Within PBE0-D3(BJ)/SMD//B3LYP-D4, the aqueous-phase reaction of H3PO4, aided by H3O⁺, with the silicon nitride model compound Si(OH)F2-NHSiH3 to break the Si–N bond (3 additional explicit water molecules, 1 M preassociated etchant, associative pathway) (remark: this method missed its lab check; the change with temperature is unreliable; ωB97M-V's Si-N barriers are far below those from measured etch rates) is found to have a log10 of the reaction rate per bond in 1/s from the Eyring equation at 80 °C with the preassociated etchant complex at 1 M of 3.1 and a log10 of the reaction rate per bond in 1/s from the Eyring equation at 160 °C with the preassociated etchant complex at 1 M of 3.0.
H3PO4 attack on a Si(OH)2F-OSiH3 cluster representing SiO2 with Si–O bond rupture in aqueous medium (2 additional explicit water molecules, 1 M etchant, associative mechanism) was studied in r2SCAN-D4/SMD//B3LYP-D4 (remark: this method missed its lab check; the change with temperature is unreliable), where its log10 of the reaction rate per bond in 1/s from the Eyring equation at 80 °C with 1 M etchant equals 4.2 and its log10 of the reaction rate per bond in 1/s from the Eyring equation at 160 °C with 1 M etchant equals 4.0.
the aqueous oxidation of the Si-Sb bond of SiH2(OH)-SbH2 (a cluster model of antimony-doped silicon) by HO2⁻ (1 M etchant, +3 explicit H2O, multi-step oxidation) was studied in LC-ωPBE-D3(BJ)/SMD//B3LYP-D4 (remark: this method missed its lab check; the change with temperature is unreliable), where its log10 of the reaction rate per bond in 1/s from the Eyring equation at 80 °C with 1 M etchant equals 3.7.
the aqueous cleavage of the Si-O bond of Si(OH)2F-OH by HO2⁻ (keeping its O-O bond) (3 further explicit waters, etchant at 1 mol/L, associative path) was studied in LC-ωPBE-D3(BJ)/SMD//B3LYP-D4 (remark: this method missed its lab check; the change with temperature is unreliable), where its log10 of the reaction rate per bond in 1/s from the Eyring equation at 80 °C with 1 M etchant equals 4.3.
the water-induced splitting of the Si–N linkage of Si(OH)3-NHSi(NH2)3 (a molecular model of silicon nitride) in aqueous media (pure water, 3 explicit water molecules added, via the associative pathway) was studied in r2SCAN-D4/SMD//B3LYP-D4 (remark: this method missed its lab check; the change with temperature is unreliable; ωB97M-V's Si-N barriers are far below those from measured etch rates), where its log10 of the pseudo-first-order Eyring rate constant per bond in s⁻¹ at 80 °C in pure water equals 2.3 and its log10 of the pseudo-first-order Eyring rate constant per bond in s⁻¹ at 160 °C in pure water equals 2.6.
the H3O⁺ acid hydrolysis of the Si-H bond in Si(SiH3)(OH)2-H in aqueous solution (Si cluster model) (microsolvated by 3 additional H2O, c(etchant) = 1 mol/L, direct path without an adduct) was studied in r2SCAN-D4/SMD//B3LYP-D4 (remark: this method missed its lab check; the change with temperature is unreliable; probably too high, as the hydronium must stay beside the bond), where its log10 of the reaction rate per bond in 1/s from the Eyring equation at 80 °C with 1 M etchant equals -2.2 and its log10 of the reaction rate per bond in 1/s from the Eyring equation at 160 °C with 1 M etchant equals -1.2.
Within ωB97M-V/C-PCM//B3LYP-D4, the aqueous cleavage of the Si-Si bond of Si(OH)F-Si on an edge of a ten-atom silicon cage capped with H, as on a (100) face (a cluster model of silicon), by HF2⁻ with NH4⁺ (3 additional explicit water molecules, 1 M preassociated etchant, associative pathway) (remark: this method missed its lab check; the change with temperature is unreliable) is found to have a log10 of the reaction rate per bond in 1/s from the Eyring equation at 80 °C with the preassociated etchant complex at 1 M of 4.4.
Within DLPNO-CCSD(T)/CBS//B3LYP-D4 plus ωB97M-V/SMD solvation, the attack of aqueous HF on SiH(SiH3)F–H (molecular model of Si) with Si–H bond rupture (3 additional explicit water molecules, 1 M etchant, associative mechanism) (remark: this method missed its lab check; the change with temperature is unreliable) is found to have a log10 of the reaction rate per bond in 1/s from the Eyring equation at 80 °C with 1 M etchant of 1.7.
the Si-O bond-breaking step in wet etching of low-k OSG (modeled by the Si(OSiH3)(CH3)2-OSiH3 cluster) by aqueous F⁻ (3 additional explicit water molecules, 1 M etchant, associative mechanism) was studied in ωB97M-V/C-PCM//B3LYP-D4 (remark: this method missed its lab check; the change with temperature is unreliable), where its log10 of the reaction rate per bond in 1/s from the Eyring equation at 80 °C with 1 M etchant equals -0.9.
Within LC-ωPBE-D3(BJ)/SMD//B3LYP-D4, the aqueous cleavage of the Si-O bond of Si(CH3)(OH)2-OSiH3 (a cluster model of a low-k organosilicate) by H2O2 (keeping its O-O bond) (3 additional explicit water molecules, 1 M etchant, associative mechanism) (remark: this method missed its lab check; the change with temperature is unreliable) is found to have a log10 of the reaction rate per bond in 1/s from the Eyring equation at 80 °C with 1 M etchant of -4.3.
the aqueous cleavage of the Si-Si bond of SiH(NH2)2-SiH3 (a cluster model of silicon-rich nitride) by F⁻ (3 additional explicit water molecules, 1 M etchant, associative mechanism) was studied in DLPNO-CCSD(T)/CBS//B3LYP-D4 plus ωB97M-V/SMD solvation (remark: this method missed its lab check; the change with temperature is unreliable), where its log10 of the reaction rate per bond in 1/s from the Eyring equation at 80 °C with 1 M etchant equals 1.5.
the aqueous cleavage of the Si-Si bond of Si(OH)3-Si(SiH3)(GeH3)2 (a cluster model of SiGe) by HF2⁻ (3 further explicit waters, etchant at 1 mol/L, associative path) was studied in PBE0-D3(BJ)/SMD//B3LYP-D4 (remark: this method missed its lab check; the change with temperature is unreliable), where its log10 of the reaction rate per bond in 1/s from the Eyring equation at 80 °C with 1 M etchant equals 2.8.